DFT results

Crystal & Symmetry & Method & Computed energy gap [eV] \\
\hline
orthorhombic ordered Ga$_{0.8}$Al$_{0.2}$As$_{0.2}$P$_{0.8}$ & Imm2, #44 & hybrid DFT (HSE06) & 2.16 \\